Calculated properties

wurtzite ZnTe in P63mc; PBEsol; a 4.271 Å; lattice parameter c 7.026 Å [experiment: a = 4.31, c = 7.09 Å (hexagonal high-temperature form, high-temperature form, above 430 C)]
ordered In0.5Al0.5As0.25Sb0.75 in Pm, P substituting for As (P_As) (site 1 of 2), 1 of 4 replaced; r2SCAN; a 8.857 Å; length of lattice vector b 4.408 Å; lattice parameter c 12.38 Å; average of the 4 shortest interatomic distances from the doping site 2.534 Å; ΔV_atom/V_atom -0.648 %
CoNiSi4 in R-3m, Zn substituting for Si (Zn_Si) (10-fold site), 1 of 16 replaced; r2SCAN; a 3.783 Å; lattice parameter c 18.55 Å; average of the 10 shortest interatomic distances from the doping site 2.545 Å; ΔV_atom/V_atom 1.049 %
ordered Cu3Sn0.5Ge0.5 in Pmm2; PBE; a 4.277 Å; length of lattice vector b 5.516 Å; lattice parameter c 4.679 Å; density 8.612 g cm⁻³; mean nearest-neighbour (NN) spacing 2.623 Å; Ge–neighbour distance averaged over the 12 closest atoms 2.670 Å
InGaAlSb3 in Imm2; PBEsol; a 4.434 Å; length of lattice vector b 4.442 Å; lattice parameter c 18.70 Å
KCd4P3 in R-3m, Ag substituting for Cd (3-fold site), under -3% of biaxial strain in the (0001) plane, 6.25% Ag; PBEsol; a 4.199 Å; lattice parameter c 35.96 Å; average of the 3 shortest interatomic distances from the doping site 2.412 Å; ΔV_atom/V_atom 0.104 %
Nb3B2 in P4/mbm, Ta substituting for Nb (Ta_Nb) (6-fold site), 1 of 18 replaced; r2SCAN; a 6.203 Å; lattice parameter c 3.292 Å; average of the 6 shortest interatomic distances from the doping site 2.463 Å; ΔV_atom/V_atom -0.037 %
MoNbSe4 in P-6m2, Fe substituting for Mo, 1 in 4; rev-vdW-DF2; a 3.379 Å; lattice parameter c 12.73 Å; average of the 6 shortest interatomic distances from the doping site 2.465 Å; ΔV_atom/V_atom -1.140 %
VNbO5 in Pm; PBEsol; a 3.773 Å; length of lattice vector b 3.610 Å; lattice parameter c 6.420 Å; density 4.342 g cm⁻³; mean nearest-neighbour (NN) spacing 1.805 Å; V–neighbour distance averaged over the 6 closest atoms 1.901 Å
ordered TiGe0.25Si1.75 in C2, Hf substituting for Ti (Hf_Ti) (next to 10 Si), with 25% hafnium; r2SCAN; a 4.886 Å; length of lattice vector b 8.370 Å; lattice parameter c 8.651 Å; average of the 10 shortest interatomic distances from the doping site 2.738 Å; ΔV_atom/V_atom 3.760 %
AuCdSn2 in P-3m1; PBEsol; a 4.488 Å; lattice parameter c 5.603 Å
Li3Fe3TeO8 in R-3m, P substituting for O (P_O) (6-fold site), with 6.25% phosphorus; PBEsol; a 6.052 Å; lattice parameter c 15.10 Å; average of the 6 shortest interatomic distances from the doping site 2.336 Å; ΔV_atom/V_atom 3.341 %